Simulation summary

crystal; symmetry; functional; bulk modulus B [GPa]
tetragonal RbNaTe; No. 129; PET-OMat-S (machine-learned potential); 15
rhombohedral AgNa2YCl6; No. 146; r2SCAN; 28
ZnInGaSe3Te; P1; PBEsol; 35
cubic Tl2SBr6; No. 225; LC-ωPBE; 15